the aqueous oxidation of the Si-C bond of Si(OH)F2-CH2SiH3 (a cluster model of SiC or SiCO) by H2O2, 3 further explicit waters, etchant at 1 mol/L, multistep oxidation
functional: ωB97M-V/SMD//B3LYP-D4
remark: this method missed its lab check
E_elec(RC) rel. to isolated reactants: -33.8 kJ/mol
ΔE_elec of TS1 (Si–O formation, H transfer) vs. separated reactants: 1.4 kJ/mol
E_el(adduct intermediate) − E_el(separated reactants): -9.3 kJ/mol
electronic energy of the post-reaction complex with respect to the separated reactants: -357.5 kJ/mol

the aqueous cleavage of the Si-N bond of SiF2-NH in the ring SiF2NH(SiH2NH)3 (a cluster model of silicon nitride) by HF2⁻, 3 further explicit waters, etchant at 1 mol/L, associative path
functional: ωB97M-V/SMD//B3LYP-D4
remark: this method missed its lab check
E_elec(RC) rel. to isolated reactants: -39.5 kJ/mol
electronic energy of the Si–F bond-forming first transition state with respect to the separated reactants: -34.7 kJ/mol
first-intermediate (adduct) electronic energy relative to the free reactants: -76.7 kJ/mol
ΔE_elec of transition state TS2 (2-fold H transfer) vs. separated reactants: -54.5 kJ/mol
INT2 (adduct) electronic energy relative to infinitely separated reactants: -89.0 kJ/mol
ΔE_elec of the adduct intermediate Int3 vs. separated reactants: -79.1 kJ/mol

cleavage of the Ge–Si bond by aqueous HF2⁻ in the GeH2(SiH3)-SiH3 cluster model of SiGe, reactants plus 6 explicit H2O, etchant conc. 1 M, direct non-adduct route
functional: ωB97M-V/SMD//B3LYP-D4
remark: this method missed its lab check
E_elec(RC) rel. to isolated reactants: -17.9 kJ/mol
electronic energy of the transition state relative to the separated reactants (Si-F forms, Ge-F forms, Ge-Si breaks and H transfer): 124.8 kJ/mol
electronic energy of the post-reaction complex with respect to the separated reactants: -25.2 kJ/mol

Si–N bond cleavage by aqueous H2PO4⁻ in the silicon nitride cluster model Si(NH2)(OH)2-NHSiH3, plus 3 explicit H2O, etchant conc. 1 M, proceeding associatively
functional: ωB97M-V/SMD//B3LYP-D4
remark: this method missed its lab check
E_elec(RC) rel. to isolated reactants: -61.7 kJ/mol
electronic energy of the Si–O bond-forming first transition state with respect to the separated reactants: -52.6 kJ/mol
first-intermediate (adduct) electronic energy relative to the free reactants: -108.0 kJ/mol
E_el(TS2, H transfer) − E_el(separated reactants): -66.0 kJ/mol
INT2 (adduct) electronic energy relative to infinitely separated reactants: -84.2 kJ/mol
electronic energy change from the separated reactants to transition state 3 (Si-N bond dissociation): -66.1 kJ/mol

F⁻/NH4⁺ attack on the Si–N bond of Si(OSiH3)2(NH2)–NHSiH3 (SiON cluster model) in water, associative mechanism, 3 additional explicit waters, preformed etchant complex at 1 mol/L
functional: ωB97M-V/SMD//B3LYP-D4
remark: this method missed its lab check
E_elec(RC) rel. to isolated reactants: -39.2 kJ/mol
electronic energy of the Si–F bond-forming first transition state with respect to the separated reactants: -36.3 kJ/mol
first-intermediate (adduct) electronic energy relative to the free reactants: -59.2 kJ/mol
E_el(TS2, H transfer) − E_el(separated reactants): -36.2 kJ/mol
INT2 (adduct) electronic energy relative to infinitely separated reactants: -69.6 kJ/mol
E_el(TS3, Si–O forming) − E_el(separated reactants): -36.5 kJ/mol

cleavage of the Si–N bond by aqueous H2PO4⁻ in the Si(CH3)2(NH2)-NHSiH3 cluster model of SiCN, plus 3 explicit H2O, etchant conc. 1 M, proceeding associatively
functional: ωB97M-V/SMD//B3LYP-D4
remark: this method missed its lab check
E_elec(RC) rel. to isolated reactants: -56.3 kJ/mol
electronic energy of the Si–O bond-forming first transition state with respect to the separated reactants: -28.4 kJ/mol
first-intermediate (adduct) electronic energy relative to the free reactants: -77.8 kJ/mol
E_el(TS2, H transfer) − E_el(separated reactants): -39.8 kJ/mol
INT2 (adduct) electronic energy relative to infinitely separated reactants: -80.7 kJ/mol
electronic energy change from the separated reactants to transition state 3 (Si-N bond dissociation): -67.3 kJ/mol

hydrolysis of the Si-Si bond in SiH(SiH3)2-SiH3 (a cluster model of silicon) in aqueous solution, model with 2 extra explicit waters, reacting directly in pure water without forming an adduct
functional: ωB97M-V/SMD//B3LYP-D4
remark: this method missed its lab check
E_elec(RC) rel. to isolated reactants: -19.0 kJ/mol
electronic energy of the transition state relative to the separated reactants (Si-O forms, Si-Si breaks and H transfer): 106.9 kJ/mol
electronic energy of the post-reaction complex with respect to the separated reactants: -72.1 kJ/mol

aqueous-phase Zn–O bond scission by HF in the Zn(OH)(H2O)2–OGa(OH)2(H2O) cluster model of In-, Ga-, Zn- or Sn-based oxides (IGZO, ITO, etc.), plus 3 explicit H2O, etchant conc. 1 M, route beginning with attachment of the incoming group to the metal
functional: ωB97M-V/SMD//B3LYP-D4
remark: this method missed its lab check; includes the metal's uptake of water; the metal may hold too few waters; forms with a further bridge, which can be much lower, were left out
E_elec(RC) rel. to isolated reactants: -108.8 kJ/mol

wet-etch cleavage of the Si-C bond of SiF3-C2H5 by OH⁻ in water (cluster stand-in for an as-deposited or plasma-exposed low-k film), plus 3 explicit H2O, etchant conc. 1 M, proceeding associatively
functional: ωB97M-V/SMD//B3LYP-D4
remark: this method missed its lab check
E_elec(RC) rel. to isolated reactants: -20.7 kJ/mol
ΔE_elec of TS1 (Si–O formation, H transfer) vs. separated reactants: -17.9 kJ/mol
E_el(adduct intermediate) − E_el(separated reactants): -119.5 kJ/mol
electronic energy of the second transition state relative to the separated reactants (Si-O forms, Si-C breaks and H transfer): 22.9 kJ/mol
electronic energy of the post-reaction complex with respect to the separated reactants: -226.6 kJ/mol

the aqueous cleavage of the Si-N bond of Si(NHSiH3)2(NH2)-NHSiH3 (a cluster model of silicon nitride) by OH⁻ with N(CH3)4⁺, 3 further explicit waters, etchant at 1 mol/L, its parts already together, associative path
functional: ωB97M-V/SMD//B3LYP-D4
remark: this method missed its lab check
E_elec(RC) rel. to isolated reactants: -47.1 kJ/mol
electronic energy of the Si–O bond-forming first transition state with respect to the separated reactants: -25.9 kJ/mol
first-intermediate (adduct) electronic energy relative to the free reactants: -63.3 kJ/mol
E_el(TS2, H transfer) − E_el(separated reactants): -29.5 kJ/mol
INT2 (adduct) electronic energy relative to infinitely separated reactants: -40.7 kJ/mol
electronic energy change from the separated reactants to transition state 3 (Si-N bond dissociation): -31.3 kJ/mol

Si-Si scission by F⁻(aq) (Si model cluster: Si(SiH3)(OH)2-SiH3), associative path, 1 extra explicit water, 1 M etchant
functional: ωB97M-V/SMD//B3LYP-D4
remark: this method missed its lab check; with so few waters the separated reactants lie too high, so the etchant seems too reactive
E_elec(RC) rel. to isolated reactants: -62.4 kJ/mol
electronic energy of the Si–F bond-forming first transition state with respect to the separated reactants: -50.4 kJ/mol
first-intermediate (adduct) electronic energy relative to the free reactants: -61.2 kJ/mol
E_elec of the Si–Si cleavage transition state TS2 relative to the sum of the isolated reactant energies: -43.5 kJ/mol
electronic energy of the post-cleavage intermediate Int2 (new ligand on the central atom) relative to the separated-reactant asymptote: -56.0 kJ/mol
relative electronic energy of TS3 (H transfer, separated reactants set to zero): -41.1 kJ/mol

neutral aqueous hydrolysis of GeH2F–SiH3 (a cluster mimicking SiGe) at the Ge–Si bond, model with 3 extra explicit waters, reacting directly in pure water without forming an adduct
functional: ωB97M-V/SMD//B3LYP-D4
remark: this method missed its lab check
E_elec(RC) rel. to isolated reactants: -24.8 kJ/mol
ΔE_el of the TS relative to the separated reactants, concerted Ge-O formation, Ge-Si breaking and 3 H transfers: 129.9 kJ/mol
electronic energy of the post-reaction complex with respect to the separated reactants: -40.9 kJ/mol

oxidation of the Ge-Ge bond in the GeH(GeH3)2-GeH3 cluster (a model for germanium) by CH3C(O)OOH in the presence of HF in aqueous medium, 3 extra explicit H2O, preassociated etchant at 1 mol/L, concerted oxidation
functional: ωB97M-V/SMD//B3LYP-D4
remark: this method missed its lab check
E_elec(RC) rel. to isolated reactants: -37.4 kJ/mol
electronic energy of the post-reaction complex with respect to the separated reactants: -390.6 kJ/mol

aqueous cleavage of the Ge-Ge bond of Ge(OH)-Ge at a corner of a ten-atom cage cut from germanium and capped with H, as on a (111) face (a cluster model of germanium) by F⁻, reactants plus 3 explicit H2O, etchant conc. 1 M, direct non-adduct route
functional: ωB97M-V/SMD//B3LYP-D4
remark: this method missed its lab check
E_elec(RC) rel. to isolated reactants: -46.2 kJ/mol
electronic energy of intermediate IM (target bond cleaved, entering group bonded to the central atom) measured from the separated-reactant limit: 27.6 kJ/mol
E_el(TS2, H transfer) − E_el(separated reactants): 88.8 kJ/mol
electronic energy of the post-reaction complex with respect to the separated reactants: 13.4 kJ/mol

cleavage of the Si–Ge bond by aqueous OH⁻ in the Si(OH)3-Ge(GeH3)3 cluster model of SiGe, plus 3 explicit H2O, etchant conc. 1 M, proceeding associatively
functional: ωB97M-V/SMD//B3LYP-D4
remark: this method missed its lab check
E_elec(RC) rel. to isolated reactants: -101.8 kJ/mol
electronic energy of the Si–O bond-forming first transition state with respect to the separated reactants: -44.6 kJ/mol
first-intermediate (adduct) electronic energy relative to the free reactants: -86.4 kJ/mol
electronic energy of the silicon–germanium bond cleavage transition state (TS2) referenced to the infinitely separated reactants: -89.2 kJ/mol
electronic energy of the post-cleavage intermediate Int2 (new ligand on the central atom) relative to the separated-reactant asymptote: -145.6 kJ/mol
relative electronic energy of TS3 (H transfer, separated reactants set to zero): -99.4 kJ/mol

aqueous-phase Si–O bond breaking by OH⁻ in the Si(OH)3-OC2H5 cluster modelling deposited SiO2, plus 3 explicit H2O, etchant conc. 1 M, proceeding associatively
functional: ωB97M-V/SMD//B3LYP-D4
remark: this method missed its lab check
E_elec(RC) rel. to isolated reactants: -92.4 kJ/mol
electronic energy of the Si–O bond-forming first transition state with respect to the separated reactants: -40.8 kJ/mol
E_el(adduct intermediate) − E_el(separated reactants): -78.3 kJ/mol
electronic energy of the silicon–oxygen bond cleavage transition state (TS2) referenced to the infinitely separated reactants: -45.1 kJ/mol
electronic energy of the post-reaction complex with respect to the separated reactants: -92.7 kJ/mol